First-principles data

DFT (PBEsol) predicts that CsGaBr4 (Pnma) has a formation energy per atom of -1.38 eV atom⁻¹.
SOGGA gives Ti3Nb2Ru5 (P4/mmm) (remark: doubtful: it includes the strain energy of another functional's geometry) a formation energy per atom of -0.52 eV atom⁻¹.